Calculated properties

Q: What does r2SCAN on r2SCAN+rVV10 geometries give for a surface Si atom (bonded to 3 O, and to C of the adsorbate; 1.9 Å below the adsorbate-free surface's top heavy atom) beside reacted C2H4 (turned into C3H7 (with CH3 from the slab, on Si)) on amorphous SiO2 with 4.1 Si-CH3 per nm² (coverage 0.69 per nm²) (remark: one small patch, and a learned potential made the glass; other products may be lower)?
A: The Bader effective charge of silicon in the ground state is 3.12 e and the atoms-in-molecules (AIM) charge on Si with the core vacancy present and its charge counted is 2.96 e.

Q: What does r2SCAN on r2SCAN+rVV10 geometries give for a Si atom (in F3Si; bonded to 3 F, and to Si of the surface) of reacted SiF4 (split into F3Si (on Si) and F (on Si)) on bare NiSi(010), in the setting Pnma, whose b is the shortest axis (coverage 0.89 per nm²) (remark: the thin slab distorts; the surface is metastable, as it has a lower form; other products may be lower)?
A: The Bader effective charge of silicon in the ground state is 2.16 e, the atoms-in-molecules (AIM) charge on Si with the core vacancy present and its charge counted is 2.13 e and the increase in the adsorbate's Bader electron population with the core hole (an overestimate of the charge transfer) is 0.76.

Task: estimate the r2SCAN on r2SCAN+rVV10 geometries result for a surface Si atom (bonded to 3 Si, and to Si of the adsorbate; 0.3 Å below the adsorbate-free surface's top heavy atom; one of 2 alike) beside intact adsorbed SiF2 on p(2×2) asymmetric-dimer reconstruction of clean Si(100) (0.85 nm⁻² coverage).
Answer: Bader effective charge of silicon in the ground state 0.03 e, atoms-in-molecules (AIM) charge on Si with the core vacancy present and its charge counted -1.24 e and range (max − min) of Si 2p3/2 shifts over like atoms in the initial-state approximation 0.24 eV

Task: estimate the r2SCAN on r2SCAN+rVV10 geometries result for a Si atom (bonded to 3 Cl and Si, and to 2 O of the surface) of intact adsorbed Si2Cl6 on amorphous InGaZnO4 with 6.9 OH per nm² (coverage 0.86 per nm²) (remark: one small patch, and a learned potential made the glass; the surface is metastable, as it has a lower form; at best metastable, as a reacted form is lower; a bond of the surface opens).
Answer: Bader effective charge of silicon in the ground state 2.73 e, atoms-in-molecules (AIM) charge on Si with the core vacancy present and its charge counted 1.89 e and increase in the adsorbate's Bader electron population with the core hole (an overestimate of the charge transfer) 0.38

Task: estimate the r2SCAN on r2SCAN+rVV10 geometries result for a surface Si atom (bonded to 3 Co and 2 Si, and to O of the adsorbate; level with the adsorbate-free surface's top heavy atom; one of 2 alike) beside intact adsorbed SO2 on clean Si-Co-Si trilayer-terminated CoSi2(111) (0.91 nm⁻² coverage).
Answer: Bader effective charge of silicon in the ground state 1.13 e and atoms-in-molecules (AIM) charge on Si with the core vacancy present and its charge counted 0.31 e

Q: What does DFT-r2SCAN give for a H interstitial in zinc blende Si0.5Ge0.5 (atomically ordered alloy, defect with charge q = -1)?
A: The Bader effective charge of an individual Si atom at a distance of 1.6 Å from the defect center is 0.86 e, the average Bader charge of 3 Si atoms 2.5 Å from the defect center is 0.39 e, the average Bader charge of 3 Ge atoms 2.7 Å from the defect center is -0.37 e, the average Bader charge of 3 Ge atoms 3.0 Å from the defect center is -0.33 e, the Bader effective charge of an individual Ge atom at a distance of 4.2 Å from the defect center is -0.26 e and the average Bader charge of 4 Si atoms 4.5 Å from the defect center is 0.37 e.

Task: estimate the DFT-r2SCAN result for a defect pair of a vacancy on the C sublattice and a B-on-C substitution in 4H-silicon carbide (P6_3mc) (4H structure, charge state -1, at the carbon site coordinated by 4 silicon atoms at 1.89 Å).
Answer: Bader effective charge of an individual Si atom at a distance of 1.2 Å from the defect center 1.80 e, average Bader charge of 2 Si atoms 2.3 Å from the defect center 1.96 e, average Bader charge of 2 Si atoms 2.5 Å from the defect center 2.55 e, Bader effective charge of an individual C atom at a distance of 2.7 Å from the defect center -2.74 e, average Bader charge of 3 C atoms 2.8 Å from the defect center -2.75 e and Bader effective charge of an individual Si atom at a distance of 3.1 Å from the defect center 1.88 e

Task: estimate the r2SCAN on r2SCAN+rVV10 geometries result for a Si atom (in ClHSi; bonded to H and Cl, and to O and 2 Ru of the surface) of reacted SiH3Cl (split into ClHSi (on O and Ru) and 2 × H (on Ru)) on Ru(0001)-p(2×2)-O (θ = 1/4, hcp sites) (0.99 nm⁻² coverage) (remark: other products may be lower).
Answer: Bader effective charge of silicon in the ground state 2.35 e, atoms-in-molecules (AIM) charge on Si with the core vacancy present and its charge counted 1.66 e and increase in the adsorbate's Bader electron population with the core hole (an overestimate of the charge transfer) 1.17

Task: estimate the r2SCAN on r2SCAN+rVV10 geometries result for a Si atom (bonded to 4 F, and to O of the surface) of intact adsorbed SiF4 on MgO(100) (clean surface) (0.71 nm⁻² coverage).
Answer: Bader effective charge of silicon in the ground state 3.26 e, atoms-in-molecules (AIM) charge on Si with the core vacancy present and its charge counted 3.51 e and increase in the adsorbate's Bader electron population with the core hole (an overestimate of the charge transfer) 0.29

Task: estimate the r2SCAN on r2SCAN+rVV10 geometries result for a Si atom (bonded to 2 H, and to Ti of the surface) of intact adsorbed SiH2I2 on TiN(100) (clean surface) (0.86 nm⁻² coverage) (remark: partly dissociated, with a bond stretched by over 18%).
Answer: Bader effective charge of silicon in the ground state 1.29 e, atoms-in-molecules (AIM) charge on Si with the core vacancy present and its charge counted 0.67 e and increase in the adsorbate's Bader electron population with the core hole (an overestimate of the charge transfer) 0.70

Q: What does r2SCAN on r2SCAN+rVV10 geometries give for a Si atom (bonded to N and 3 C; one of 2 alike) of intact adsorbed SiMe3(NHSiMe3) on adsorbate-free cubic-phase TaN(100) with structural distortion (0.65 nm⁻² coverage) (remark: the thin slab distorts; the surface is metastable, as it has a lower form; at best metastable, as a reacted form is lower)?
A: The Bader effective charge of silicon in the ground state is 2.85 e.

Task: estimate the r2SCAN on r2SCAN+rVV10 geometries result for a Si atom (bonded to H and 3 N) of intact adsorbed SiH(NMe2)3 on bare α-Al2O3(0001) (coverage 0.73 per nm²).
Answer: Bader effective charge of silicon in the ground state 2.92 e, atoms-in-molecules (AIM) charge on Si with the core vacancy present and its charge counted 2.52 e and increase in the adsorbate's Bader electron population with the core hole (an overestimate of the charge transfer) 0.13

Task: estimate the DFT-r2SCAN result for Si on Ga's site at the I1 stacking fault on (0001) in gallium(III) nitride (GaN) (P6_3mc) (defect charge of +1).
Answer: Q_Bader(Si), site nearest the fault plane 3.14 e, dNN(Si), site closest to fault plane 1.783 Å, Bader charge of Si far from the fault 3.14 e and shortest bond length of Si in the bulk-like region away from the fault 1.783 Å

Q: What does r2SCAN on r2SCAN+rVV10 geometries give for a Si atom (in ClSi; bonded to Cl, and to 4 Mo of the surface) of reacted SiCl4 (split into ClSi (on Mo) and 3 × Cl (on Mo)) on bare Mo(110) (coverage 0.89 per nm²) (remark: other products may be lower)?
A: The Bader effective charge of silicon in the ground state is 0.40 e, the atoms-in-molecules (AIM) charge on Si with the core vacancy present and its charge counted is -0.19 e and the increase in the adsorbate's Bader electron population with the core hole (an overestimate of the charge transfer) is 1.37.

Task: estimate the r2SCAN on r2SCAN+rVV10 geometries result for a surface Si atom (bonded to 4 Ti, and to Si of the adsorbate; 0.1 Å above the adsorbate-free surface's top heavy atom) beside reacted SiHMe3 (split into C3H9Si (on Si and Ti) and H (on Si and Ti)) on bare, unpassivated (001) surface of the C54 polymorph of TiSi2 (0.64 nm⁻² coverage) (remark: the thin slab distorts; the surface is metastable, as it has a lower form; other products may be lower).
Answer: Bader effective charge of silicon in the ground state -0.49 e and atoms-in-molecules (AIM) charge on Si with the core vacancy present and its charge counted -1.23 e

Q: What does r2SCAN on r2SCAN+rVV10 geometries give for a Si atom (bonded to N and 3 C) of gaseous (dimethylamino)trimethylsilane (SiMe3(NMe2)) (isolated molecular species)?
A: The Bader effective charge of silicon in the ground state is 2.87 e and the atoms-in-molecules (AIM) charge on Si with the core vacancy present and its charge counted is 2.15 e.